First-principles data

| crystal | symmetry | functional | result |
|---|---|---|---|
| orthorhombic CaCu₃Ga₂ | Cmcm | r2SCAN | N_3d(E_F) of Ca in states/(eV·Ca atom) 0.44; N_3d(E_F) of Cu in states/(eV·Cu atom) 0.089; N_4s(E_F) of Ga in states/(eV·Ga atom) 0.045; N_4p(E_F) of Ga in states/(eV·Ga atom) 0.37 |
| monoclinic Hg₂SnF₈ | C2/m | r2SCAN | principal component of the electric field gradient at the tin site -3.67 ×10²¹ V/m²; EFG asymmetry parameter η at the Sn site 0.09 |